DFT results

Within HSE06 ΔSCF on r2SCAN+rVV10 geometries, a surface O atom (bonded to H and 2 Al, and to Al of the adsorbate; donating 2 H bonds to O; 0.1 Å above the adsorbate-free surface's top heavy atom) beside intact adsorbed AlH3(NEtMe2) on hydroxylated α-Al2O3(0001) (15.3 bridging OH/nm²) (adsorption density 0.73 nm⁻²) (remark: its lab check passed, but had no case like this) is found to have a binding energy Eb of the oxygen 1s level with respect to the vacuum level of the surface without adsorbates (calibrated to one measured line) of 536.08 eV and an O 1s core-level shift with respect to the substrate line of 1.93 eV. Within r2SCAN+rVV10, the band of the rock of CH3 bonded to N (the 3rd highest in wavenumber of 4 such; one mode per cell) at the reacting site after the step SiMe3(NMe2) → SiMe3* + NMe2* on uncovered (111) face of gold (supercell cross-section 1.2 nm²) (remark: not checked against measurements; the real surface's full reconstruction is left out; the product may have lower forms) is found to have an IR intensity per cell from the dynamic dipole normal to the surface of 0.0 km/mol. Within r²SCAN, an O atom (bonded to 2 In and 1 Ga; 3.80 Å from the defect) at an O vacancy (charge +2; the missing O was bonded to 1 Ga and 2 Zn; nearest metals Zn at 2.2 Å, Ga at 2.7 Å, Zn at 2.8 Å, Zn at 3.0 Å and Ga at 3.5 Å) in amorphous InGaZnO4 quenched at 3 K/ps (remark: such values missed their lab check; a learned potential made the glass; includes a lasting rearrangement of the glass) is found to have a ¹⁷O quadrupolar coupling constant C_Q of 5.25 MHz and an asymmetry ηQ of the quadrupole coupling tensor of 0.51. A pair made of Pt at a substitutional site and the O interstitial in diamond cubic Si [Fd-3m, no. 227] (spin-polarized, total moment 1 μB at charge state +1 and 0 μB at charge state 0) was studied in DD-r2SCAN (remark: from an extrapolated curve; such barriers missed their lab check, and real ones can be far lower), where its classical barrier for electron capture at charge state +1 (configuration-coordinate diagram) equals 1.35 eV and its classical hole-capture energy barrier from the crossing of the configuration-coordinate curves, initial charge 0 equals 0.00 eV. The recoil ejection of HfS4 from the surface of reconstructed, initially unterminated m-HfO2(001) with S substituting for O (8.5 per nm²) (Hf at z_top − 1.38 Å (z_top = highest atom), HfS4 kicked as one unit along the outward normal with its shared ligands, bonded to the surface via 2 Hf-O and 7 S-Hf, A = 1.06 nm², T = 0 K, 17.59 eV recoil, single trajectory, fragment = kicked atoms + ligands that went with them − any that came off) was studied in r2SCAN molecular dynamics, where its magnetic moment within the departing fragment's atomic spheres at 16.07 fs equals 0.00 Bohr magnetons, its magnetic moment within the departing fragment's atomic spheres at 35.16 fs equals 0.00 Bohr magnetons, its magnetic moment within the departing fragment's atomic spheres at 57.25 fs equals 0.00 Bohr magnetons, its magnetic moment within the departing fragment's atomic spheres at 86.79 fs equals 0.00 Bohr magnetons, its magnetic moment within the departing fragment's atomic spheres at 119.79 fs equals 0.00 Bohr magnetons and its magnetic moment within the departing fragment's atomic spheres at 140.79 fs equals 0.00 Bohr magnetons. A Zn atom (bonded to 4 O; to 5 O without the defect; 2.35 Å from the defect) at an O vacancy holding one H (charge -1; as H on metal; the missing O was bonded to 3 In and 1 Zn; nearest metals In at 2.0 Å, In at 2.1 Å, Zn at 2.4 Å, Zn at 3.2 Å and Zn at 3.2 Å) in a-InGaZnO (In:Ga:Zn = 2:1:3) was studied in r²SCAN (remark: not checked against measurements; a learned potential made the glass; it may ionize in a larger cell; metals trap two of the electrons, and in HSE06 such forms are almost never as stable as charge +1; includes a lasting rearrangement of the glass; without the cell's charged background, about 0.2 eV higher per unit of positive charge; with the core hole its sign may differ), where its initial-state Zn 1s core-level shift (CLS) from the mean Zn binding energy in the defect-free film equals 0.02 eV and its initial-state ΔBE(Zn 1s) vs. the same atom without the defect equals 0.11 eV. Within HSE06, N on O's site near the interface of amorphous HfO2 on amorphous InGaZn4O7 (6.7 Å into the amorphous InGaZn4O7 from interface 1) (remark: one site in one model; one charge is only metastable; the glass itself may hold the carrier; includes a wider rearrangement of the stack; an unsure charge correction; its depth differs with its charge; this method missed its lab check) is found to have a (+4/+3) charge transition level above the VBM of amorphous InGaZn4O7 of 3.10 eV. Within RPBE on r2SCAN geometries, Mn incorporated on the Ti sublattice in hexagonal Ti2AlN [P6_3/mmc, no. 194] is found to have a local magnetic moment on Mn of 2.75 Bohr magnetons. Within HSE06 ΔSCF on r2SCAN+rVV10 geometries, a C atom (bonded to 3 H and C; one of 2 alike) of intact adsorbed acetylacetone (enol) on clean Si0.5Ge0.5(100)-p(2×2) with buckled dimers (adsorption density 0.82 nm⁻²) (remark: not checked against measurements; one random arrangement of the alloy) is found to have a ΔBE(C 1s) relative to the C bonded to 3 H and C in gaseous acacH, average of 2 such atoms of -1.50 eV. Within HSE06 on r2SCAN geometries, a Zn atom (bonded to 4 O; 3.54 Å from the defect) (the lower in coupling of 2 such) at an O vacancy (charge +2; the missing O was bonded to 1 In and 2 Zn; nearest metals Zn at 2.0 Å, In at 2.1 Å, Zn at 2.4 Å, Zn at 3.4 Å and Zn at 3.4 Å) in amorphous In-Zn-O with In:Zn = 1:1 (remark: such values missed their lab check; a learned potential made the glass; includes a lasting rearrangement of the glass) is found to have a C_Q(⁶⁷Zn) of 16.2 MHz. An O atom (bonded to 1 Ga and 2 Zn; to 1 Ga and 3 Zn without the defect; 3.02 Å from the defect) at an O vacancy holding one H (charge +1; as H on metal; the missing O was bonded to 4 Zn; nearest metals Zn at 2.0 Å, Zn at 2.0 Å, Zn at 2.9 Å, Zn at 2.9 Å and Zn at 3.3 Å) in amorphous In-Ga-Zn oxide (In:Ga:Zn = 1:3:6) was studied in r²SCAN (remark: such values missed their lab check; a learned potential made the glass), where its ¹⁷O quadrupolar coupling constant C_Q equals 3.42 MHz and its asymmetry ηQ of the quadrupole coupling tensor equals 0.28. Within HSE06+D3(BJ)//r2SCAN+rVV10, a single Sn adatom on bare wurtzite ZnO(10-10) (unreacted with the surface) (remark: the same calculation in r2SCAN+rVV10 missed its lab check; rests on an intact structure that is metastable against reacting with the surface) is found to have an atomic binding energy to the surface, referenced to the atom in vacuum (positive if bound) of 2.29 eV. Within r2SCAN+rVV10, the etch step (*O)2Si(CH3)2 + H2O(g) → (*O)2Si(CH3)(OH) + CH4(g) (H2O replacing CH3) on amorphous SiO2 functionalized with Si-CH3 at 4.1 groups per nm² (at the Si atom initially bonded to two O (1.64, 1.65 Å) and two C (1.84, 1.85 Å), 1.85 Å bond cleaved, 1.45 nm² surface cell) (remark: this method missed its lab check on barriers; may include the release of crowding strain; one patch of a glass that a learned potential made; one site of one small amorphous model) is found to have a forward barrier from the adsorbed state of 2.24 eV. Cd incorporated on the C sublattice in hexagonal MoC [P-6m2, no. 187] was studied in PBEsol on r2SCAN geometries (remark: not checked against measurements), where its dissolution energy of Cd with bulk Cd and diamond as reference states equals 9.53 eV. Within PBEsol on rescaled r2SCAN geometries, interstitial F in CoSi2 [Fm-3m] (another low site, F next to 2 Si, host Co displaced off the lattice sites, 1.07 Å from the nearest ideal Co site) (remark: not checked against measurements) is found to have an energy relative to r2SCAN's most stable site (F next to 2 Si, host Co displaced off the lattice sites), without zero-point energy of 0.01 eV. Within B3LYP-D4/C-PCM, the second transition state in the aqueous cleavage of the Si-Si bond of SiH(OH)-Si on an edge of a ten-atom cage cut from silicon and capped with H, as on a (100) face (a cluster model of silicon) by water (helped by H3PO4) (3 further explicit waters, etchant at 1 mol/L, associative path; at this point: Si-Si breaks) is found to have an interatomic distance r(Si-Si) for the bond to the departing group of 3.499 Å and an unsigned wavenumber of the imaginary mode of 38 cm⁻¹. Within r2SCAN+rVV10//rev-vdW-DF2, atomic Cl on PtSi(011), Si termination, axis convention b < a < c, precovered by 10.1 Pt per nm² (cell cross-section 1.58 nm^2) (remark: the same calculation in rev-vdW-DF2 missed its lab check on clean surfaces; the surface itself rearranges; an adsorbed state may be short-lived) is found to have an E_ads (negative if bound) of -3.55 eV and a ΔE_ads relative to the clean surface (positive = weaker adsorption) of 0.46 eV. Within LDA, wurtzite-type ZnO containing Ce at 4.17% of cation sites and charge-balancing cation vacancies at 4.17% of cation sites (zero external stress, random alloy modelled by one Zn44Ce2O48 SQS, no domain walls) (remark: not checked against measurements) is found to have a piezoelectric coefficient e33 of 1.16 C m⁻², a piezoelectric coefficient e31 of -0.67 C m⁻², a piezoelectric coefficient e15 of -0.53 C m⁻² and an effective e31 of a clamped film of -1.25 C m⁻². Within ωB97M-V//ωB97X-D3(BJ), the product adduct in the gas-phase ligand-exchange reaction of Ti(CH3)Cl3 with Al(C2H5)3 to give Ti(C2H5)(CH3)Cl2 and Al(C2H5)2Cl (2S+1 = 1) (remark: not checked against measurements) is found to have a ΔH(298 K) relative to separated reactants of -96.7 kJ/mol. An In atom (neighbours O at 2.11, 2.22, 2.27 and 2.42 Å; nearest metal Zn at 3.22 Å; 2.07 Å from the defect) with the most spin in its sphere at an O vacancy holding one H (charge 0; as H on metal; the missing O was bonded to 1 In, 1 Ga and 1 Zn; nearest metals Ga at 1.9 Å, Zn at 2.0 Å, In at 2.1 Å, In at 3.2 Å and In at 3.2 Å) in a-InGaZnO (In:Ga:Zn = 2:3:1) was studied in HSE06 on r2SCAN geometries (remark: a learned potential made the glass; it may ionize in a larger cell; this form is never the stable one in HSE06), where its site-projected s spin magnetisation (PAW sphere) equals 0.281 electrons, its p-orbital spin population in the atom's PAW sphere equals 0.068 electrons and its nd↑ − nd↓ in the atom's PAW sphere equals 0.001 electrons. An O atom (bonded to 1 In, 2 Ga and 1 Zn; 3.78 Å from the defect) at an O vacancy (charge 0; the missing O was bonded to 1 In, 1 Ga and 1 Zn; nearest metals Ga at 1.7 Å, In at 1.8 Å, Zn at 1.9 Å, Ga at 3.7 Å and In at 4.0 Å) in a-InGaZnO (In:Ga:Zn = 1:2:1) was studied in LAK on r2SCAN geometries (remark: such values missed their lab check; a learned potential made the glass), where its ¹⁷O quadrupolar coupling constant C_Q equals 3.85 MHz. Within r²SCAN, substitutional Co on the Al site at the Σ5(210)[001] symmetric tilt grain boundary of CsCl-type NiAl (solute coverage 2.73 atoms/nm²) (remark: the functionals differ on the solute's moment) is found to have a Co solute magnetic moment of 1.77 Bohr magnetons. OH adsorbed on Mo(110) precovered with 2.7 N(CH3)2 per nm² (1.12 nm² cell) was studied in rev-vdW-DF2, where its shortest O-Mo distance (adsorbate O, surface Mo) equals 2.15 Å and its internal O-H bond length of the adsorbate equals 0.97 Å. A pair made of Be incorporated on the B sublattice and the H interstitial in cubic BAs [F-43m, no. 216] (most stable geometry for each charge state) was studied in DD-r2SCAN (remark: not checked against measurements), where its lowest principal value of the force dipole tensor at defect charge q = 0 (positive when it dilates the crystal) equals 7.0 eV, its median of the three elastic dipole tensor eigenvalues for the defect with charge 0 (positive when the crystal tends to expand) equals 9.6 eV and its highest principal component of the elastic dipole tensor, P_max (charge state 0, positive for expansion of the host) equals 9.6 eV. the tetragonal (P42/nmc) phase of HfO2 doped with Y on 6.25% of cation sites, with 1.56% of the O sites vacant for charge compensation (coherent with the (111) plane of the polar phase at -1% biaxial strain, in its own most stable orientation, one SQS supercell (Hf30Y2O63)) was studied in HSE06 on r2SCAN+rVV10 geometries (remark: the same calculation in r2SCAN+rVV10 missed its lab check; the tetragonal cell is distorted, and is tetragonal only on average), where its energy referenced to the polar Pca21 film equals 29.0 meV per formula unit. the SeMoS/SMoSe bilayer of Janus MoSSe in the AbA BcB configuration (with -2% biaxial strain applied, stacking notation starts at the bottom, capitals mark anions) was studied in r2SCAN+rVV10 (remark: not checked against measurements), where its bottom-to-top interlayer electron transfer Δn equals 1.89 ×10¹² cm⁻². Within r²SCAN, substitutional Co on the Ni sublattice at the Σ5 (310)/[001] STGB in fluorite NiSi2 (Ni substitutional site, 3.5 Å off the boundary plane, 1 solute/0.92 nm²) (remark: not checked against measurements) is found to have a segregation energy from substitutional solution in the NiSi2 bulk (negative when the solute is bound) of 0.16 eV. Within r²SCAN, B on Nb's site in amorphous NbN (mean over sites) (remark: not checked against measurements; a learned potential made the glass; some hops differ from the host atom's; only 2 sites gave a value; sites were chosen for an easy hop of the host's atom) is found to have a binding energy of the solute–V_Nb pair at neighbouring sites (positive = bound) of 0.05 eV and a relative activation energy for vacancy hopping vs Nb (barrier difference less binding) of -0.86 eV. Within ωB97M-V//ωB97X-D3(BJ), gaseous Co(cod) (name: (1,5-cyclooctadiene)cobalt) (remark: not checked against measurements; spin-contaminated) is found to have an adiabatic ionization energy of 5.12 eV. Within PBE0-D3(BJ)//ωB97X-D3(BJ), the gas-phase ligand exchange via proton transfer RuF5 + HN(CH3)2 → Ru(N(CH3)2)F4 + HF (remark: the same calculation in ωB97M-V missed its lab check on activation energies; spin-contaminated) is found to have a doublet TS enthalpy relative to isolated reactants (T = 298 K) of -57.5 kJ/mol. Within PBEsol, GaN in the flat-layer P6_3/mmc-type hexagonal structure (planarity imposed), with Mg on 25% and W on 8.33% of cation sites (zero stress, one Ga32Mg12W4N48 special quasirandom structure (SQS)) (remark: not checked against measurements) is found to have an E − Ewz of 239.5 meV per formula unit. The ligand transfer F* + AlCl(CH3)2 → CH3* + AlFCl(CH3), which hands CH3 to a top La atom (originally bonded to 9 F; already with 2 CH3 in place of as many F) on LaF3(0001) (1.33 nm^2 surface supercell) was studied in transition-state theory on HSE06-D3(BJ)//r2SCAN+rVV10 (remark: r2SCAN+rVV10 missed its lab check on barriers; a higher saddle may lie on the way; the products lie above the transition state), where its log10 k (k in s⁻¹) at 150 °C, starting from the adsorbed state equals -12.8, its log10 k (k in s⁻¹) at 250 °C, starting from the adsorbed state equals -8.0 and its log10 k (k in s⁻¹) at 350 °C, starting from the adsorbed state equals -4.7.